Calculated properties

LDA gives monoclinic MnFeAlAs [#4] ([100] axis strained uniaxially by +2%) a net spin moment of 0.73 μ_B/atom.

GGA-PBE predicts that half-Heusler MnCoTe has a net spin moment of 1.33 μ_B/atom.

r²SCAN predicts that orthorhombic MgCoMn4O8 [#22] has a net spin moment of 0.21 μ_B/atom.

r²SCAN predicts that Sr4CrTaO8 [Cmmm] has a net spin moment of 0.00 μ_B/atom.